DFT results

In3KCl4 (space group P2/c, monoclinic) | r2SCAN+rVV10 | chlorine 3p band centre (filled states only, valence band top at zero) -3.20 eV
Cs2SnI6 (space group Fm-3m) | r2SCAN+rVV10 | iodine 5p band centre (filled states only, valence band top at zero) -1.35 eV
Sn2FeLa6S14 (space group P3, trigonal) | r2SCAN meta-GGA | tin 5s band centre (filled states only, valence band top at zero) -9.25 eV | occupation n_5p per Sn atom 1.9 | occupation n_3p per S atom 4.7 | sulfur 3p band centre (filled states only, valence band top at zero) -2.95 eV
TlMnTiCl6 (space group Cc) | r2SCAN+U+rVV10 | titanium 3d band centre (filled states only, valence band top at zero) -2.52 eV | occupation n_3p per Cl atom 5.5 | chlorine 3p band centre (filled states only, valence band top at zero) -3.18 eV
Pb2HgCl6 (space group Pnnm) | r2SCAN+rVV10 | chlorine 3p band centre (filled states only, valence band top at zero) -1.97 eV
Rb2AgPuCl6 (space group I4/m) | r2SCAN+U | plutonium 5f band centre (filled states only, valence band top at zero) -0.51 eV | occupation n_3p per Cl atom 5.5 | chlorine 3p band centre (filled states only, valence band top at zero) -2.85 eV
UBa2K3Te6 (space group C2/m, monoclinic) | r2SCAN+rVV10 | uranium 5f band centre (filled states only, valence band top at zero) -0.55 eV | occupation n_5s per Te atom 1.8 | tellurium 5s band centre (filled states only, valence band top at zero) -9.49 eV | occupation n_5p per Te atom 4.9 | tellurium 5p band centre (filled states only, valence band top at zero) -1.07 eV
MnTlLi2Cl8 (space group P-1, triclinic) | r2SCAN+U | chlorine 3p band centre (filled states only, valence band top at zero) -1.62 eV
BaGeP2 (space group C2/c) | r2SCAN+rVV10 | phosphorus 3p band centre (filled states only, valence band top at zero) -2.11 eV
ScAgBaSeS2 (space group Cmcm, orthorhombic) | r2SCAN meta-GGA | selenium 4p band centre (filled states only, valence band top at zero) -2.67 eV | occupation n_3p per S atom 5.1 | sulfur 3p band centre (filled states only, valence band top at zero) -2.49 eV
InHg3AsSCl4 (space group P6_3mc, hexagonal) | r2SCAN+rVV10 | chlorine 3p band centre (filled states only, valence band top at zero) -2.47 eV
BaSnS2 (space group P21/c) | r2SCAN+rVV10 | sulfur 3p band centre (filled states only, valence band top at zero) -2.17 eV
Lu2K3As3 (space group P2_1/m, monoclinic) | r2SCAN+rVV10 | arsenic 4s band centre (filled states only, valence band top at zero) -9.54 eV | occupation n_4p per As atom 4.3 | arsenic 4p band centre (filled states only, valence band top at zero) -1.38 eV
CdTl2RbCl5 (space group Immm, orthorhombic) | r2SCAN+rVV10 | cadmium 4d band centre (filled states only, valence band top at zero) -7.12 eV | occupation n_3p per Cl atom 5.6 | chlorine 3p band centre (filled states only, valence band top at zero) -1.79 eV
SnNa5As3 (space group P2_1/c, monoclinic) | r2SCAN meta-GGA | arsenic 4p band centre (filled states only, valence band top at zero) -1.42 eV
Ga2Mg2Te2S3 (space group P-3m1, trigonal) | r2SCAN+rVV10 | tellurium 5p band centre (filled states only, valence band top at zero) -2.52 eV | occupation n_3p per S atom 5.2 | sulfur 3p band centre (filled states only, valence band top at zero) -2.17 eV
BiLi2KCl6 (space group R-3, rhombohedral) | r2SCAN+rVV10 | chlorine 3p band centre (filled states only, valence band top at zero) -1.63 eV
Ac2Te2S (space group Cmc2_1, orthorhombic) | r2SCAN+rVV10 | tellurium 5p band centre (filled states only, valence band top at zero) -1.39 eV | occupation n_3p per S atom 4.6 | sulfur 3p band centre (filled states only, valence band top at zero) -2.07 eV
AgTl2Br3Cl (space group Amm2, orthorhombic) | r2SCAN+rVV10 | bromine 4p band centre (filled states only, valence band top at zero) -2.11 eV | occupation n_3p per Cl atom 5.4 | chlorine 3p band centre (filled states only, valence band top at zero) -2.63 eV
Cs2CuScCl6 (space group Fm-3m) | r2SCAN+rVV10 | chlorine 3p band centre (filled states only, valence band top at zero) -3.62 eV
chalcopyrite CdSiAs2 | r2SCAN meta-GGA | arsenic 4p band centre (filled states only, valence band top at zero) -2.79 eV
TlCuZrTe3 (space group P21/m) | r2SCAN+rVV10 | zirconium 4d band centre (filled states only, valence band top at zero) -2.88 eV | occupation n_5s per Te atom 1.8 | tellurium 5s band centre (filled states only, valence band top at zero) -11.38 eV | occupation n_5p per Te atom 4.5 | tellurium 5p band centre (filled states only, valence band top at zero) -2.88 eV
Pa3Rb5Te8 (space group R-3m, rhombohedral) | r2SCAN+rVV10 | tellurium 5s band centre (filled states only, valence band top at zero) -11.16 eV | occupation n_5p per Te atom 4.7 | tellurium 5p band centre (filled states only, valence band top at zero) -2.75 eV
CoSn2Br6 (space group C2/c) | r2SCAN+U+rVV10 | bromine 4p band centre (filled states only, valence band top at zero) -2.42 eV
U3CaK4S12 (space group Im-3m, cubic) | r2SCAN+rVV10 | sulfur 3p band centre (filled states only, valence band top at zero) -2.12 eV
GaRbGeSe3 (space group Cmcm, orthorhombic) | r2SCAN+rVV10 | germanium 4s band centre (filled states only, valence band top at zero) -6.73 eV | occupation n_4p per Ge atom 1.8 | occupation n_4p per Se atom 4.6 | selenium 4p band centre (filled states only, valence band top at zero) -3.06 eV
TlRbFr2Br6 (space group Fm-3m, cubic) | r2SCAN+rVV10 | bromine 4p band centre (filled states only, valence band top at zero) -0.80 eV
K2GeTeS2 (space group C2/m, monoclinic) | r2SCAN+rVV10 | tellurium 5s band centre (filled states only, valence band top at zero) -9.88 eV | occupation n_5p per Te atom 4.7 | tellurium 5p band centre (filled states only, valence band top at zero) -1.11 eV | occupation n_3p per S atom 4.8 | sulfur 3p band centre (filled states only, valence band top at zero) -2.33 eV
Bi4Al2Ba3 (space group C2/c, monoclinic) | r2SCAN+rVV10 | bismuth 6p band centre (filled states only, valence band top at zero) -1.91 eV
CuCeRaS3 (space group Cmcm, orthorhombic) | r2SCAN+rVV10 | sulfur 3p band centre (filled states only, valence band top at zero) -3.76 eV
RbTaH2Cl8 (space group P-1) | r2SCAN+rVV10 | chlorine 3p band centre (filled states only, valence band top at zero) -1.52 eV
Ag2SiTe3 (space group Cmc2_1, orthorhombic) | r2SCAN+rVV10 | tellurium 5p band centre (filled states only, valence band top at zero) -2.94 eV